Calculated properties

ZnGeN₂ in R-3m by GGA-PBEsol => C13 93.89 GPa, C33 422.2 GPa, C44 55.48 GPa, polycrystalline Poisson's ratio ν (Hill average) 0.295, aggregate compressional wave velocity VP 6.952 km s⁻¹, transverse elastic wave velocity in the polycrystal 3.748 km s⁻¹
rock-salt TiC in Fm-3m, +1% uniaxial strain along [111] by LDA (remark: without LO-TO splitting) => maximum zone-center phonon frequency (no LO-TO splitting) 558 cm^-1